First-principles data

* ordered W0.5Mo0.5O2 (space group Cm, monoclinic), under 1.5 GPa pressure: LDA (remark: doubtful) CBM effective mass 0.61 mₑ
* WMoS3Se (space group R3m, rhombohedral): rev-vdW-DF2 CBM effective mass 0.67 mₑ
* CuPt-ordered GaAlAs2 (space group R3m): PBEsol CBM effective mass 0.06 mₑ
* ordered Sc0.75Ga0.25N (space group R-3m, rhombohedral): r2SCAN CBM effective mass 0.37 mₑ